compound	system	theory	remark	result
aqueous half-reaction [WO3F(OH)]²⁻ + H2O + e⁻ ⇌ [WO2F(OH)3]³⁻	-	ωB97M-V/SMD//B3LYP-D4 with 12 explicit outer waters	the method's mean absolute error on like measurements is 0.19 V	standard reduction potential vs SHE -1.54 V
m-HfO2	Si–W complex (Si_Hf–W_Hf), charge +1, spin 1/2, about C1 symmetry, nucleus: Hf with 7 O at 2.07 to 2.24 Å, 3.47 Å from the atom with the most spin	r²SCAN on HSE06 geometries	hardly checked against measurements for such a metal; the isotropic part lacks core polarization	isotropic ¹⁷⁷Hf hyperfine coupling a 8.54 MHz; axial ¹⁷⁷Hf hyperfine coupling b (A∥ = a + 2b) 0.51 MHz
adsorbate-free β-Ga2O3(010)	surface Ga atom (bonded to 3 O, and to Cl of the adsorbate; 0.1 Å below the adsorbate-free surface's top heavy atom; Ga-O 1.76 to 1.87 Å, Ga-adsorbate Cl 2.41 Å; one of 2 alike) beside reacted SiHCl3 (split into Cl2HSi (on Ga and O) and Cl (on Ga)), coverage 0.73 per nm²	r²SCAN ΔSCF on r²SCAN+rVV10 geometries	its lab check passed, but had no case like this; the surface is metastable, as it has a lower form; other products may be lower	core-level Ga 2p3/2 binding-energy shift (relative to the substrate's own line) 0.18 eV; initial-state part of the Ga 2p3/2 shift (relative to the substrate's own line) 0.24 eV; final-state (screening) part of the Ga 2p3/2 shift (relative to the substrate's own line) -0.06 eV
amorphous indium gallium zinc oxide with an atomic ratio of In:Ga:Zn = 1:3:6	O atom (bonded to 1 Ga and 2 Zn; to 1 Ga and 3 Zn without the defect; 3.26 Å from the defect) at interstitial H (charge -1; as H on metal; nearest metals Zn at 1.7 Å, Zn at 1.7 Å, Ga at 2.9 Å, Zn at 3.1 Å and Ga at 3.4 Å)	r2SCAN	such values missed their lab check; a learned potential made the glass; usually not the lowest form at this charge	quadrupole coupling C_Q of ¹⁷O 4.79 MHz; field-gradient asymmetry η 0.72